Calculated properties

r2SCAN meta-GGA predicts that a Zn atom (with a share of the trapped electrons; neighbours O at 1.94, 2.02 and 2.20 Å; nearest metal Ga at 2.60 Å; 1.49 Å from the defect) at an O vacancy (charge 0; the missing O was bonded to 1 Ga and 3 Zn; nearest metals Zn at 1.5 Å, Ga at 1.7 Å, Zn at 2.2 Å, Zn at 2.2 Å and Zn at 3.3 Å) in amorphous gallium-zinc oxide (1:2 Ga:Zn) (remark: a learned potential made the glass) has a change in s-orbital occupation in the atomic sphere relative to the same atom in the defect-free structure of 0.04.
r2SCAN meta-GGA predicts that a Ga atom (with a share of the trapped electrons; neighbours O at 1.89, 1.89 and 1.92 Å; nearest metal Ga at 2.51 Å; 1.46 Å from the defect) at an O vacancy (charge 0; the missing O was bonded to 2 Ga and 1 Zn; nearest metals Ga at 1.5 Å, Ga at 1.6 Å, Zn at 3.3 Å, Ga at 3.3 Å and Ga at 3.5 Å) in amorphous Ga-Zn oxide (Ga:Zn = 2:1) (remark: a learned potential made the glass) has a change in s-orbital occupation in the atomic sphere relative to the same atom in the defect-free structure of 0.08.
r2SCAN meta-GGA predicts that an In atom (with a share of the trapped electrons; neighbours O at 2.11, 2.15, 2.15 and 2.17 Å; nearest metal In at 2.99 Å; 1.99 Å from the defect) at an O vacancy holding one H (charge -1; as H on metal; the missing O was bonded to 4 In; nearest metals In at 2.0 Å, In at 2.0 Å, In at 2.5 Å, In at 2.5 Å and Zn at 3.4 Å) in amorphous oxide with a metal composition of In:Ga:Zn = 10:1:1 (remark: a learned potential made the glass; it may ionize in a larger cell; metals trap two of the electrons, and in HSE06 such forms are almost never as stable as charge +1) has a change in s-orbital occupation in the atomic sphere relative to the same atom in the defect-free structure of 0.07.
r2SCAN meta-GGA predicts that an In atom (with a share of the trapped electrons; neighbours O at 2.11, 2.11, 2.26 and 2.42 Å; nearest metal Ga at 2.74 Å; 1.66 Å from the defect) at an O vacancy with one H 3.6 Å away (charge -1; as H on metal; the missing O was bonded to 3 In and 1 Ga; the metals nearest to the vacant site are Ga at 1.3 Å, In at 1.7 Å, In at 2.6 Å, In at 2.6 Å and In at 3.7 Å) in amorphous indium-gallium oxide (3:1 In:Ga) (remark: a learned potential made the glass; metals trap two of the electrons, and in HSE06 such forms are almost never as stable as charge +1) has a change in s-orbital occupation in the atomic sphere relative to the same atom in the defect-free structure of 0.12.
r2SCAN meta-GGA predicts that a Ga atom (with a share of the trapped electrons; neighbours O at 1.90, 1.91, 1.93 and 2.21 Å; nearest metal Ga at 2.48 Å; 1.76 Å from the defect) at an O vacancy with one H 2.6 Å away (charge -1; as H on metal; the missing O was bonded to 4 Ga; the metals nearest to the vacant site are Ga at 1.5 Å, Ga at 1.8 Å, Ga at 2.3 Å, Ga at 2.3 Å and Ga at 3.3 Å) in amorphous Ga2O3 (remark: a learned potential made the glass; metals trap two of the electrons) has a change in s-orbital occupation in the atomic sphere relative to the same atom in the defect-free structure of 0.09.
r2SCAN meta-GGA gives an In atom (with a share of the trapped electrons; neighbours O at 2.15, 2.15, 2.21, 2.26 and 2.29 Å; nearest metal Ga at 3.02 Å; 2.08 Å from the defect) at an O vacancy (charge 0; the missing O was bonded to 4 In; nearest metals In at 1.8 Å, In at 2.1 Å, In at 2.4 Å, In at 2.6 Å and In at 3.8 Å) in amorphous In-Ga-Zn oxide (In:Ga:Zn = 3:1:1) (remark: a learned potential made the glass) a change in s-orbital occupation in the atomic sphere relative to the same atom in the defect-free structure of 0.05.
r2SCAN meta-GGA gives an In atom (with a share of the trapped electrons; neighbours O at 2.16, 2.19, 2.24 and 2.27 Å; nearest metal In at 2.84 Å; 2.75 Å from the defect) at interstitial H (charge -1; as a hydroxyl; nearest metals Zn at 2.5 Å, Zn at 2.6 Å, In at 2.7 Å, In at 2.8 Å and In at 3.1 Å) in amorphous oxide with a metal composition of In:Ga:Zn = 1:3:6 (remark: a learned potential made the glass; metals trap two of the electrons, and in HSE06 such forms are almost never as stable as charge +1) a change in s-orbital occupation in the atomic sphere relative to the same atom in the defect-free structure of 0.14.
r2SCAN meta-GGA predicts that an In atom (with a share of the trapped electrons; neighbours O at 2.14, 2.15, 2.18 and 2.32 Å; nearest metal Ga at 2.68 Å; 4.67 Å from the defect) at an O vacancy holding one H (charge -1; as H on metal; the missing O was bonded to 3 Ga; nearest metals Ga at 2.0 Å, Ga at 2.0 Å, Ga at 2.6 Å, In at 3.2 Å and Ga at 3.3 Å) in amorphous indium-gallium oxide (1:2 In:Ga) (remark: a learned potential made the glass; metals trap two of the electrons, and in HSE06 such forms are almost never as stable as charge +1) has a change in s-orbital occupation in the atomic sphere relative to the same atom in the defect-free structure of 0.13.
r2SCAN meta-GGA predicts that an In atom (with a share of the trapped electrons; neighbours O at 2.16, 2.23, 2.25, 2.41 and 2.43 Å; nearest metal Zn at 2.91 Å; 1.75 Å from the defect) at an O vacancy holding one H (charge -1; as H on metal; the missing O was bonded to 3 In; nearest metals In at 1.7 Å, In at 1.7 Å, In at 2.2 Å, Zn at 3.1 Å and Zn at 3.3 Å) in reduced-density amorphous InGaZnO4 (ρ = 4.75 g cm⁻³) (remark: a learned potential made the glass; it may ionize in a larger cell; metals trap two of the electrons, and in HSE06 such forms are almost never as stable as charge +1) has a change in s-orbital occupation in the atomic sphere relative to the same atom in the defect-free structure of 0.11.
r2SCAN meta-GGA gives an In atom (with a share of the trapped electrons; neighbours O at 2.09, 2.14, 2.31 and 2.47 Å; nearest metal Ga at 2.91 Å; 2.96 Å from the defect) at interstitial H (charge -1; as a hydroxyl; nearest metals Ga at 2.4 Å, In at 2.4 Å, Ga at 2.5 Å, Zn at 2.6 Å and Ga at 2.7 Å) in amorphous In-Ga-Zn oxide (In:Ga:Zn = 1:4:1) (remark: a learned potential made the glass; metals trap two of the electrons, and in HSE06 such forms are almost never as stable as charge +1) a change in s-orbital occupation in the atomic sphere relative to the same atom in the defect-free structure of 0.12.
r2SCAN meta-GGA gives a Ga atom (with a share of the trapped electrons; neighbours O at 1.93, 1.95 and 1.97 Å; nearest metal Zn at 2.60 Å; 1.29 Å from the defect) at an O vacancy (charge 0; the missing O was bonded to 2 Ga and 1 Zn; nearest metals Ga at 1.3 Å, Zn at 1.8 Å, Ga at 2.4 Å, Ga at 2.9 Å and Zn at 3.5 Å) in amorphous gallium-zinc oxide (5:1 Ga:Zn) (remark: a learned potential made the glass) a change in s-orbital occupation in the atomic sphere relative to the same atom in the defect-free structure of 0.13.
r2SCAN meta-GGA predicts that a Ga atom (with a share of the trapped electrons; neighbours O at 1.96, 2.00 and 2.15 Å; nearest metal In at 2.96 Å; 3.25 Å from the defect) at an O vacancy holding one H (charge -1; as H on metal; the missing O was bonded to 3 Ga; nearest metals Ga at 2.0 Å, Ga at 2.2 Å, Ga at 2.2 Å, Ga at 3.4 Å and In at 3.5 Å) in amorphous indium-gallium oxide (1:5 In:Ga) (remark: a learned potential made the glass; it may ionize in a larger cell; metals trap two of the electrons, and in HSE06 such forms are almost never as stable as charge +1) has a change in s-orbital occupation in the atomic sphere relative to the same atom in the defect-free structure of 0.28.
r2SCAN meta-GGA gives an In atom (with a share of the trapped electrons; neighbours O at 2.11, 2.12 and 2.15 Å; nearest metal In at 2.75 Å; 1.8 Å from the defect) at an O vacancy (charge 0; the missing O was bonded to 4 In; nearest metals In at 1.8 Å, In at 2.1 Å, In at 2.3 Å, In at 2.7 Å and Ga at 3.7 Å) in amorphous indium-gallium oxide (2:1 In:Ga) (remark: a learned potential made the glass) a change in s-orbital occupation in the atomic sphere relative to the same atom in the defect-free structure of 0.11.
r2SCAN meta-GGA gives an In atom (with a share of the trapped electrons; neighbours O at 2.10, 2.13, 2.15 and 2.26 Å; nearest metal In at 2.67 Å; 4.56 Å from the defect) at interstitial H (charge -1; as a hydroxyl; nearest metals In at 2.6 Å, Zn at 2.6 Å, In at 2.6 Å, In at 2.9 Å and Zn at 2.9 Å) in amorphous indium-zinc oxide (1:1 In:Zn) (remark: a learned potential made the glass; metals trap two of the electrons, and in HSE06 such forms are almost never as stable as charge +1; includes a lasting rearrangement of the glass) a change in s-orbital occupation in the atomic sphere relative to the same atom in the defect-free structure of 0.07.
r2SCAN meta-GGA gives an In atom (with a share of the trapped electrons; neighbours O at 2.15, 2.21, 2.28 and 2.58 Å; nearest metal In at 2.79 Å; 4.69 Å from the defect) at interstitial H (charge -1; as a hydroxyl; nearest metals Ga at 2.4 Å, In at 2.8 Å, In at 3.0 Å, In at 3.2 Å and Ga at 3.2 Å) in amorphous oxide with a metal composition of In:Ga:Zn = 3:2:1 (remark: a learned potential made the glass; it may ionize in a larger cell; metals trap two of the electrons, and in HSE06 such forms are almost never as stable as charge +1; includes a lasting rearrangement of the glass) a change in s-orbital occupation in the atomic sphere relative to the same atom in the defect-free structure of 0.16.
r2SCAN meta-GGA predicts that a Ga atom (with a share of the trapped electrons; neighbours O at 1.89, 1.92 and 1.92 Å; nearest metal Zn at 2.57 Å; 1.57 Å from the defect) at an O vacancy (charge 0; the missing O was bonded to 1 In, 1 Ga and 2 Zn; nearest metals Ga at 1.6 Å, Zn at 1.7 Å, In at 2.1 Å, Zn at 2.6 Å and Ga at 3.3 Å) in amorphous In-Ga-Zn oxide (In:Ga:Zn = 1:1:4) (remark: a learned potential made the glass) has a change in s-orbital occupation in the atomic sphere relative to the same atom in the defect-free structure of 0.09.
r2SCAN meta-GGA gives a Zn atom (with a share of the trapped electrons; neighbours O at 2.03, 2.08 and 2.10 Å; nearest metal Zn at 2.44 Å; 1.54 Å from the defect) at an O vacancy (charge 0; the missing O was bonded to 4 Zn; nearest metals Zn at 1.5 Å, Zn at 1.7 Å, Zn at 2.4 Å, Zn at 2.9 Å and Zn at 3.0 Å) in amorphous gallium-zinc oxide (1:5 Ga:Zn) (remark: a learned potential made the glass; includes a lasting rearrangement of the glass) a change in s-orbital occupation in the atomic sphere relative to the same atom in the defect-free structure of 0.09.
r2SCAN meta-GGA gives a Zn atom (with a share of the trapped electrons; neighbours O at 1.97, 2.01 and 2.43 Å; nearest metal Zn at 2.43 Å; 1.48 Å from the defect) at an O vacancy (charge 0; the missing O was bonded to 1 In and 3 Zn; nearest metals Zn at 1.5 Å, Zn at 1.7 Å, Zn at 1.8 Å, In at 2.8 Å and In at 2.9 Å) in amorphous In-Zn oxide (In:Zn = 1:2) (remark: a learned potential made the glass) a change in s-orbital occupation in the atomic sphere relative to the same atom in the defect-free structure of 0.12.
r2SCAN meta-GGA predicts that an In atom (with a share of the trapped electrons; neighbours O at 2.20, 2.20, 2.25 and 2.30 Å; nearest metal Zn at 2.60 Å; 1.84 Å from the defect) at an O vacancy (charge 0; the missing O was bonded to 1 In and 2 Zn; nearest metals Zn at 1.7 Å, In at 1.8 Å, Zn at 2.4 Å, In at 3.5 Å and In at 3.5 Å) in amorphous In-Zn oxide (In:Zn = 2:1) (remark: a learned potential made the glass; includes a lasting rearrangement of the glass) has a change in s-orbital occupation in the atomic sphere relative to the same atom in the defect-free structure of 0.14.
r2SCAN meta-GGA gives an In atom (with a share of the trapped electrons; neighbours O at 2.09, 2.22, 2.25, 2.37 and 2.40 Å; nearest metal In at 2.89 Å; 3.95 Å from the defect) at interstitial H (charge -1; as a hydroxyl; nearest metals In at 2.5 Å, In at 2.5 Å, In at 2.6 Å, In at 2.9 Å and In at 2.9 Å) in amorphous indium-zinc oxide (5:1 In:Zn) (remark: a learned potential made the glass; the structure isn't a minimum in HSE06; it may ionize in a larger cell; metals trap two of the electrons, and in HSE06 such forms are almost never as stable as charge +1; includes a lasting rearrangement of the glass) a change in s-orbital occupation in the atomic sphere relative to the same atom in the defect-free structure of 0.10.
r2SCAN meta-GGA gives a Ga atom (with a share of the trapped electrons; neighbours O at 1.82, 1.99, 2.01 and 2.09 Å; nearest metal Ga at 2.40 Å; 2.59 Å from the defect) at interstitial H (charge -1; as a hydroxyl; nearest metals Ga at 2.6 Å, In at 2.6 Å, In at 2.6 Å, Ga at 3.1 Å and In at 3.2 Å) in amorphous indium-gallium oxide (1:1 In:Ga) (remark: a learned potential made the glass; it may ionize in a larger cell; metals trap two of the electrons, and in HSE06 such forms are almost never as stable as charge +1; includes a lasting rearrangement of the glass) a change in s-orbital occupation in the atomic sphere relative to the same atom in the defect-free structure of 0.05.
r2SCAN meta-GGA predicts that an In atom (with a share of the trapped electrons; neighbours O at 2.10, 2.12 and 2.15 Å; nearest metal In at 2.72 Å; 2.02 Å from the defect) at an O vacancy (charge 0; the missing O was bonded to 3 In; nearest metals In at 1.8 Å, In at 2.0 Å, In at 2.5 Å, Zn at 3.4 Å and Ga at 3.5 Å) in amorphous In-Ga-Zn oxide (In:Ga:Zn = 2:3:1) (remark: a learned potential made the glass) has a change in s-orbital occupation in the atomic sphere relative to the same atom in the defect-free structure of 0.16.